Calculated properties

When monoclinic P21/c Hf0.5Zr0.5O2 with 12.5% cation-site La doping and 3.12% of O sites vacant for charge compensation (clamped to the polar phase's (001) plane at 0% biaxial strain, in its own lowest orientation, one quasi-random Hf14Zr14La4O62 cell) is calculated with HSE06 on r²SCAN+rVV10 geometries (remark: not checked against measurements), the energy above the polar Pca2_1 film is -15.2 meV per formula unit.

We ran DFT (r2SCAN) on N(P)-Si(Ga) in zinc blende GaP (charge -1, Cs symmetry, local vibrational mode: the 5th highest of 8, mostly of atoms other than the defect's Si and N, in a phonon gap) (remark: its lab check passed, but had no case like this) and found that its change in harmonic wavenumber when the defect's silicon-28 atom is replaced by silicon-30 is -0.9 cm⁻¹.

When a free-standing wire, 0.47 nm across and running along [111], of Ni (Fm-3m) (10 atoms per repeat, 300 K, current along the wire) is calculated with DFT (PBEsol) (remark: not checked against measurements; a lower magnetic state may have been missed), the ballistic conductance G with a rigid -0.2 eV shift of the Fermi level is 2.53 G₀, the ballistic conductance G with a rigid -0.1 eV shift of the Fermi level is 2.44 G₀, the ballistic conductance G with a rigid +0.1 eV shift of the Fermi level is 3.71 G₀ and the ballistic conductance G with a rigid +0.2 eV shift of the Fermi level is 4.04 G₀.

When Zr on Ga's site next to a vacancy of Ga in beta-Ga2O3 (C2/m) (on the Ga site with 4 O neighbours at a mean 1.84 Å and the Ga site with 4 O neighbours at a mean 1.84 Å, net spin 1 μB at charge +1 and 2 μB at charge 0, in a metastable form at charge +1) is calculated with HISS (remark: it has rearranged away from the named sites; one charge is never the lowest (negative U); may be a broken-symmetry spin state; its two charges lie on unlike sites; this method missed its lab check), the (0/+) level relative to the valence band maximum is 0.83 eV and the (0/+) level's depth below the conduction band minimum is 4.56 eV.

We ran DFT (r2SCAN) on P(i) in IrSi (iridium silicide) (Pnma) (another low site, P takes a site of Si and pushes that atom out, P next to 6 Ir and 2 Si, host Si displaced off the lattice sites, 0.06 Å from the nearest ideal Si site) and found that its P vibrational energy ħω (lowest of three modes, frozen host lattice) is 36 meV, its energy quantum of the second-highest of the three localised phosphorus vibrations with the host held fixed is 44 meV and its highest of the three localised-mode energies of phosphorus (frozen host) is 46 meV.

When Mn on Sn's site in rutile SnO2 (P42/mnm) (charge +1, spin 2, about C2v symmetry, nucleus: O with 1 Mn at 1.85 Å and 2 Sn at 2.11 Å, 1.85 Å from the atom with the most spin) is calculated with DD-PBE0 on HSE06 geometries, the ¹⁷O isotropic hyperfine coupling constant is 2.44 MHz, the ¹⁷O dipolar hyperfine coupling T (A∥ = a_iso + 2T) is 3.78 MHz, the ¹⁷O quadrupolar coupling constant C_Q is 7.29 MHz and the net spin within the atom's Voronoi cell is -0.005 electrons.

We ran G0W0@ωB97X-D3(BJ)//ωB97X-D3(BJ) on gaseous SnCl3(OCH2CF3) (name: trichloro(2,2,2-trifluoroethoxo)tin) (remark: not checked against measurements) and found that its vertical ionization energy from occupied level 14 (counted from the HOMO, degenerate levels as one) is 17.3 eV, its vertical ionization energy from occupied level 15 (counted from the HOMO, degenerate levels as one) is 18.1 eV, its vertical ionization energy from occupied level 16 (counted from the HOMO, degenerate levels as one) is 19.6 eV, its vertical ionization energy from occupied level 17 (counted from the HOMO, degenerate levels as one) is 20.7 eV, its vertical ionization energy from occupied level 18 (counted from the HOMO, degenerate levels as one) is 22.7 eV and its vertical ionization energy from occupied level 19 (counted from the HOMO, degenerate levels as one) is 25.3 eV.

We ran r²SCAN+rVV10 on a Cl atom (in Cl5Si2; bonded to Si; accepting an H bond from S; one of 5 alike) of the adsorbed product of the step S-H* + Si2Cl6 → S-Si(SiCl3)Cl2* + HCl (SiCl3 = trichlorosilyl) on zinc-blende ZnS(110) with one H2S per top-layer Zn, one third dissociated to SH + H (coverage 0.82 per nm²) (remark: the surface is metastable, as it has a lower form; the product may have lower forms) and found that its bond distance R(Cl–Si) is 2.08 Å, its H···acceptor distance of the hydrogen bond accepted from S is 2.49 Å and its perpendicular height above the outermost heavy atom of the adsorbate-free substrate is 1.8 Å.

When the exchange reaction Al(CH3)2Cl(g) + SiH2I2(g) → Al(CH3)2I(g) + SiH2ClI(g) is calculated with CCSD(T)//ωB97X-D3(BJ) (remark: not checked against measurements; its basis overbinds saddles with such heavy atoms, so the barrier is probably too low), the enthalpy of the singlet transition state relative to the separated reactants at 298 K is 44.4 kJ mol⁻¹.

We ran ωB97M-V//r²SCAN+rVV10 on the reaction O-H* + Hf(NEtMe)4 → O-Hf(NEtMe)3* + HNEtMe (first ligand exchange) on hydroxylated monoclinic ZrO2(-111), with 2.3 terminal OH, 2.3 bridging OH and 2.3 H2O per nm² (1.33 nm² cell) (remark: r2SCAN+rVV10 missed its lab check on barriers; a higher saddle may lie on the way; the saddle covers only a later part of the step; the saddle covers only part of the step) and found that its barrier for the back reaction of the adsorbed products is 0.81 eV.

When the fragmentation of surface-bound Al(C2H5)3 into surface-bound Al(C2H5)2 and C2H5 on RhAl(110) with Al/Rh termination and a pre-existing Rh adlayer of 15.8 atoms nm⁻² (1.01 nm² cell) is calculated with harmonic transition-state theory on optB88-vdW//rev-vdW-DF2 (remark: the same calculation in rev-vdW-DF2 missed its lab check on clean surfaces' barriers; may be too fast, as any rise to the separated fragments isn't counted), the log10 of the reaction probability per gas-surface collision at 300 °C is 0.0.

We ran r²SCAN with semicore states on an O atom (bonded to 2 Ga and 1 Zn at 1.82 to 1.97 Å) in amorphous Ga-Zn oxide (Ga:Zn = 1:1) (defect-free, quenched sample 6) (remark: such values missed their lab check; a learned potential made the glass) and found that its C_Q(¹⁷O) is 4.54 MHz.

We ran DFT (r2SCAN) on an O atom (bonded to 1 In and 2 Ga; 2.92 Å from the defect) at an O vacancy with one H 4.1 Å away (charge +1; as H on metal; the missing O was bonded to 3 Ga; the metals nearest to the vacant site are Ga at 2.2 Å, Ga at 2.6 Å, Ga at 2.9 Å, Ga at 3.1 Å and Ga at 3.1 Å) in amorphous indium gallium oxide with an atomic In:Ga ratio of 1:5 (remark: not checked against measurements; a learned potential made the glass; without the cell's charged background, about 0.2 eV higher per unit of positive charge; with the core hole its sign may differ) and found that its initial-state chemical shift of the O 1s binding energy from its mean in the defect-free film is 0.33 eV and its O 1s BE shift (initial state only, same atom, defective minus pristine) is 0.14 eV.

We ran r²SCAN+rVV10 on monoclinic P21/c ZrO2 with 12.5% cation-site Y doping and 3.12% of O sites vacant for charge compensation (clamped to the polar phase's (001) plane at -2% biaxial strain, in its own lowest orientation, one quasi-random Zr28Y4O62 cell) and found that its Y effective coordination number is 6.6, its average first-shell bond length of Y is 2.263 Å, its Zr effective coordination number is 6.4, its average first-shell bond length of Zr is 2.117 Å, its O effective coordination number is 3.3 and its average first-shell bond length of O is 2.129 Å.

We ran hybrid DFT (HSE06) on B on Ge's site in α-quartz GeO2 (P3121) (net spin 2 μB at charge +1 and 1 μB at charge 0, in a metastable form at charge 0) (remark: the same atoms are lower as another defect; such values missed their lab check) and found that its structural relaxation energy of the q = +1 state from the atomic positions of the q = 0 state is 0.86 eV, its Huang–Rhys factor on the q = +1 potential energy surface, starting from the q = 0 structure is 24, its effective vibrational quantum ħΩ at charge +1 along the generalized coordinate Q between charge states +1 and 0 is 27 meV, its structural relaxation energy of the q = 0 state from the atomic positions of the q = +1 state is 1.14 eV, its Huang–Rhys factor on the q = 0 potential energy surface, starting from the q = +1 structure is 33 and its effective vibrational quantum ħΩ at charge 0 along the generalized coordinate Q between charge states +1 and 0 is 28 meV.

We ran PBE0-D3(BJ)/SMD//B3LYP-D4 on the aqueous oxidation of the Si-Ge bond of Si(OH)3-Ge(SiH3)3 (a cluster model of SiGe) by H2O2 (3 further explicit waters, etchant at 1 mol/L, multistep oxidation) (remark: this method missed its lab check; in ωB97M-V/SMD it lies below a neighboring minimum, so is no barrier from that side) and found that its ΔG_TS1 referenced to the separate reactants (Si–O bond making and H transfer, T = 25 °C) is 66.8 kJ mol⁻¹.